According to HSE06-D3(BJ)//r2SCAN+rVV10, the reaction O-[C4H12NSi]* + HfCl4 → O-HfCl3* + [C4H12NSi]Cl at a full inhibitor layer of bis(dimethylamino)dimethylsilane (bound by SiMe2(NMe2)2 + H* → SiC4H12N* + C2H7N; 2.1 per nm²) on amorphous SiO2 with 4.1 OH per nm² (1.45 nm² cell) (remark: not checked against measurements; one patch of a glass that a learned potential made; other bonds change too; the slab has a lower form) has a final-state energy with products adsorbed, relative to reactants at infinite separation of -0.80 eV and a ΔE, separated reactants → separated products of -0.10 eV.
According to optB88-vdW//rev-vdW-DF2, surface decomposition of C₂H₂* to CHC* + H* on the Si termination of NiSi₂(111) (remark: not checked against measurements) has a reaction energy at infinite separation of the adsorbed species of 0.81 eV.
At the RPBE//rev-vdW-DF2 level, the elementary step *AlCl → *Al + *Cl on Mo(111) (remark: this method puts whole depositions too far uphill) shows a reaction energy at infinite separation of the adsorbed species of -0.25 eV.
At the optB88-vdW//rev-vdW-DF2 level, the Langmuir–Hinshelwood step H₂* + Cl* → HCl* + H* on Co/Si-terminated CoSi(100) (remark: not checked against measurements) shows a reaction energy at infinite separation of the adsorbed species of 1.14 eV.
According to RPBE//rev-vdW-DF2, H atom transfer from adsorbed HCO to the Si-terminated (112) surface of tetragonal MoSi₂, leaving CO* (remark: not checked against measurements) has a reaction energy at infinite separation of the adsorbed species of -0.02 eV.
According to optB88-vdW//rev-vdW-DF2, the reaction dmbd* + O* → CH3C(CH)C(CH2)CH3* + OH* on Ru(10-15) (dmbd: 2,3-dimethylbutadiene) (remark: not checked against measurements) has a reaction energy at infinite separation of the adsorbed species of 0.73 eV.
At the RPBE//r2SCAN+rVV10 level, the reaction Hthd → C11H19O2* + H* (in which further bonds part too; Hthd = 2,2,6,6-tetramethyl-3,5-heptanedione (enol)) on bare W(110) (1.48 nm² cell) (remark: not checked against measurements; other bonds change too) shows a final-state energy with products adsorbed, relative to reactants at infinite separation of -0.28 eV.
At the RPBE//rev-vdW-DF2 level, the reaction dmap* → CH3N(CH3)CH2C(CH3)O* + H* on Al-terminated θ-CuAl2(001) (dmap: 1-dimethylamino-2-propoxide) (remark: not checked against measurements) shows a reaction energy at infinite separation of the adsorbed species of 0.44 eV.
At the RPBE//rev-vdW-DF2 level, the surface reaction MoO(NH)(OH)(ads) → MoO(OH)(ads) + NH(ads) on Mo/N-terminated β-Mo₂N(001) (remark: this method puts whole depositions too far uphill) shows a reaction energy at infinite separation of the adsorbed species of -0.30 eV.
At the r2SCAN+rVV10//rev-vdW-DF2 level, the reaction Si(CH3)3(N(C(CH3)(NCH(CH3)2))(CH(CH3)2))* → Si(CH3)2(N(C(CH3)(NCH(CH3)2))(CH(CH3)2))* + CH3* on Cu(111) (remark: not checked against measurements) shows a reaction energy at infinite separation of the adsorbed species of -0.14 eV.
At the RPBE//rev-vdW-DF2 level, decomposition of adsorbed Al(CH₃)₂Cl to adsorbed Al(CH₃)Cl and adsorbed CH₃ on Al/Ir-terminated IrAl(110) (remark: this method puts whole depositions too far uphill) shows a reaction energy at infinite separation of the adsorbed species of -0.32 eV.
At the r2SCAN+rVV10 level, the reaction CH3O3S* + H2O → MeSO3H + OH* at a full inhibitor layer of methanesulfonic acid (bound by MeSO3H + OH* → CH3SO3* + H2O; 4.2 per nm²) on a-HfO₂ slab with 6.7 surface OH per nm² (surface cell area 1.19 nm²) (remark: this method missed its lab check on layers' densities and losses; one patch of a glass that a learned potential made) shows a ΔE, separated reactants → separated products of 0.98 eV.